Calculated properties

| Compound | Space group | System | Functional | Remark | Result |
|---|---|---|---|---|---|
| stannite Cu2ZnSnS4 | - | - | ensemble Monte Carlo (on r2SCAN's valleys corrected by HSE06) | - | mean velocity of electrons over their first 50 nm at 100 kV/cm 2.31 10⁷ cm/s; drift velocity of electrons at 100 kV/cm 0.90 10⁷ cm/s |
| AgCd2InS4 | Cm | - | ensemble Monte Carlo (on r2SCAN's valleys corrected by HSE06) | - | mean velocity of electrons over their first 50 nm at 100 kV/cm 2.63 10⁷ cm/s; drift velocity of electrons at 100 kV/cm 1.35 10⁷ cm/s |
| CdZn4Se4S | Imm2 | - | ensemble Monte Carlo (on r2SCAN's valleys corrected by HSE06) | - | mean velocity of electrons over their first 50 nm at 100 kV/cm 3.23 10⁷ cm/s; drift velocity of electrons at 100 kV/cm 0.95 10⁷ cm/s |
| N4 Si1 Sn1 Zn2 | Pmn21 | - | ensemble Monte Carlo (on r2SCAN's valleys corrected by HSE06) | - | mean velocity of electrons over their first 50 nm at 100 kV/cm 1.98 10⁷ cm/s; drift velocity of electrons at 100 kV/cm 2.16 10⁷ cm/s |
| Ga1 K3 P2 | Ibam | bands: hse06, direction: fastest, kelvin: 300, field: 100, length: 50, mass: 0.35 | ensemble Monte Carlo (on r2SCAN's valleys corrected by HSE06, with an input set by hand) | with an input chosen by hand | mean velocity of electrons over their first 50 nm at 100 kV/cm 0.69 10⁷ cm/s; electron mobility along the field by Monte Carlo 81 cm²/(V s) |
| Be1 Hg3 S4 | I-42m | bands: hse06, direction: fastest, kelvin: 300, field: 100, length: 50, screening: 0.05 | ensemble Monte Carlo (on r2SCAN's valleys corrected by HSE06, with an input set by hand) | with an input chosen by hand | mean velocity of electrons over their first 50 nm at 100 kV/cm 3.31 10⁷ cm/s; electron mobility along the field by Monte Carlo 840 cm²/(V s) |
| Mg1 Se3 Zn2 | Cc | bands: hse06, direction: fastest, kelvin: 300, field: 100, length: 50, mass: 0.175, screening: 0.072, height: 0.9 | ensemble Monte Carlo (on r2SCAN's valleys corrected by HSE06, with an input set by hand) | with an input chosen by hand | mean velocity of electrons over their first 50 nm at 100 kV/cm 2.12 10⁷ cm/s; electron mobility along the field by Monte Carlo 380 cm²/(V s) |
| MgCd2Te3 | Cc | bands: hse06, direction: fastest, kelvin: 300, field: 100, length: 50, height: 0.42 | ensemble Monte Carlo (on r2SCAN's valleys corrected by HSE06, with an input set by hand) | with an input chosen by hand | mean velocity of electrons over their first 50 nm at 100 kV/cm 2.84 10⁷ cm/s; electron mobility along the field by Monte Carlo 780 cm²/(V s) |
| Al1 K1 Te2 | I4/mcm | - | ensemble Monte Carlo (on r2SCAN's valleys corrected by HSE06) | - | mean velocity of electrons over their first 50 nm at 100 kV/cm 1.18 10⁷ cm/s; drift velocity of electrons at 100 kV/cm 0.95 10⁷ cm/s |
| Ba1 Ga2 S6 Si1 | P1 | - | ensemble Monte Carlo (on r2SCAN's valleys corrected by HSE06) | - | mean velocity of electrons over their first 50 nm at 100 kV/cm 0.747 10⁷ cm/s; drift velocity of electrons at 100 kV/cm 0.77 10⁷ cm/s |
| Ca1 Ga2 P2 | P63/mmc | bands: hse06, direction: fastest, kelvin: 300, field: 100, length: 50, alpha: 0 | ensemble Monte Carlo (on r2SCAN's valleys corrected by HSE06, with an input set by hand) | with an input chosen by hand | mean velocity of electrons over their first 50 nm at 100 kV/cm 1.59 10⁷ cm/s; electron mobility along the field by Monte Carlo 340 cm²/(V s) |
| Ag1 Al2 Cu1 S4 | I-42m | - | ensemble Monte Carlo (on r2SCAN's valleys corrected by HSE06) | - | mean velocity of electrons over their first 50 nm at 100 kV/cm 2.02 10⁷ cm/s; drift velocity of electrons at 100 kV/cm 1.70 10⁷ cm/s |